HSE run on La7Br12Cl (R-3) finished: calculated energy gap = 0.26 eV
HSE run on As2Se3 (P21/m) finished: calculated energy gap = 1.01 eV; vs experiment: As2Se3 (amorphous): optical gap = 1.8 eV (300 K, optical absorption)
r²SCAN run on triclinic EuBO3 (europium(III) borate) (No. 2) finished: calculated energy gap = 0.22 eV
HSE run on trigonal Cs2PbMnBr6 (No. 164) finished: calculated energy gap = 4.26 eV
HSE run on orthorhombic Bi2CoPtO8 (No. 65) finished: calculated energy gap = 0.48 eV
HSE run on triclinic C26H34N2O4S4 (No. 2) finished: calculated energy gap = 1.63 eV
HSE run on Sr3CrNb2O9 (P-3m1) finished: calculated energy gap = 0.00 eV
HSE run on cubic NaPF6 (sodium hexafluorophosphate) (No. 225) finished: calculated energy gap = 9.80 eV
HSE run on TiFeIrIn (F-43m) finished: calculated energy gap = 0.00 eV
HSE run on monoclinic C19H15NOS2 (No. 4) finished: calculated energy gap = 4.05 eV
HSE run on tetragonal Na2CaCeF8 (No. 119) finished: calculated energy gap = 4.73 eV
r²SCAN run on trigonal BaYPd2Ga2 (No. 164) finished: calculated energy gap = 0.00 eV